Simulation summary

When hexagonal lead(II) chloride (PbCl2) [P63mc] is calculated with GLLB-SC, the calculated direct gap Eg,dir is 5.468 eV. Measurements on PbCl2 (orthorhombic, Pnma) find a band gap of 4.88 eV (298 K).
When rhombohedral ordered K0.5Na0.5F [R-3m] is calculated with HSE06@PBE, the calculated direct gap Eg,dir is 8.349 eV.
When monoclinic LiScTe4 [P21/c] is calculated with HSE, the calculated direct gap Eg,dir is 0.822 eV.
We ran HSE06@PBE on cubic tungsten(VI) oxide (WO3) [Pm-3m] (ε_biax = -1% in the (110) plane) and found that its calculated direct gap Eg,dir is 3.113 eV. When unstrained WO3 (P21/c) is measured, the smallest direct gap is 3.5 eV (direct optical gap, photoelectrochemical).